First-principles data

crystal; symmetry; case; functional; remark; N(E) within ~0.4 eV of EF [states/eV per atom]
C1 F1 La1 Y1; R-3m, rhombohedral; 4/4 superlattice; WC; doubtful: the k-mesh, or the interpolation on it, may be too coarse; 0.372